Computed values

Calculations on Ge substituting for Si in Co3Si (Fm-3m) (1 in 8) with PBEsol yield an a of 5.520 angstrom, an average nearest-neighbor distance at the 8-coordinate dopant site of 2.425 angstrom and a relative change in volume per atom of 0.686 %.
With r2SCAN, we obtain for Se substituting for Te (next to 3 Ge and 3 Sc) in a sheet of ScGeTe3 (1 in 12) an a of 3.963 angstrom, a lattice parameter b of 7.298 angstrom, a vertical height h between the lowest and highest atoms of 7.006 angstrom, an average nearest-neighbor distance at the 6-coordinate dopant site of 3.059 angstrom and a change in the in-plane area per atom of -0.362 %.
Calculations on antimony substituting for germanium (Sb_Ge) (next to 4 Ge) in GeSi2 (No. 164) (substitution level 1/16) with r2SCAN yield an a of 3.894 angstrom, a c-axis length of 19.38 angstrom, an average nearest-neighbor distance at the 4-coordinate dopant site of 2.599 angstrom and a relative change in volume per atom of 1.174 %.
With r2SCAN+rVV10, we obtain for silver substituting for antimony (Ag_Sb) (site 2 of 2) in GeSb2Te4 (No. 160) (substitution level 1/8) an a of 4.182 angstrom, a c-axis length of 42.38 angstrom, an average nearest-neighbor distance at the 6-coordinate dopant site of 3.009 angstrom and a relative change in volume per atom of -3.089 %.
With r2SCAN, we obtain for tantalum substituting for iridium (Ta_Ir) in arsenopyrite-type IrN2 (substitution level 1/12) an a of 4.861 angstrom, a lattice parameter b of 4.916 angstrom, a c-axis length of 4.890 angstrom, an average nearest-neighbor distance at the 6-coordinate dopant site of 2.123 angstrom and a relative change in volume per atom of 1.190 %.
With r2SCAN, we obtain for tin substituting for aluminum (Sn_Al) in MgZr6Al (No. 123) (substitution level 1/4) an a of 4.445 angstrom, a c-axis length of 8.848 angstrom, an average nearest-neighbor distance at the 12-coordinate dopant site of 3.139 angstrom and a relative change in volume per atom of 0.687 %.
With r2SCAN, we obtain for iridium substituting for indium (Ir_In) in chalcopyrite AgInS2 (substitution level 1/8) an a of 5.913 angstrom, a c-axis length of 11.02 angstrom, an average nearest-neighbor distance at the 4-coordinate dopant site of 2.278 angstrom and a relative change in volume per atom of -2.194 %.
Calculations on Co2AlSi (No. 225) with r2SCAN yield an a of 5.569 angstrom.
With r2SCAN, we obtain for copper substituting for iron (Cu_Fe) in Rb2FeSe2O6 (No. 166) (substitution level 1/4) an a of 5.597 angstrom, a c-axis length of 19.45 angstrom, an average nearest-neighbor distance at the 6-coordinate dopant site of 2.310 angstrom and a relative change in volume per atom of 0.042 %.
With r2SCAN, we obtain for Pt15SbS16 (No. 5) an a of 13.13 angstrom, a lattice parameter b of 13.17 angstrom and a c-axis length of 9.285 angstrom.
With HSE06, we obtain for Pb3S2I2 (No. 12) an a of 14.02 angstrom, a lattice parameter b of 4.293 angstrom, a c-axis length of 8.534 angstrom, a mass per unit volume of 6.161 g/cm^3, an average nearest-neighbor distance of 2.905 angstrom and a conventional-cell β of 99.48 degrees.
With r2SCAN, we obtain for Ir2Ni (No. 62) an a of 5.293 angstrom, a lattice parameter b of 3.756 angstrom and a c-axis length of 7.903 angstrom.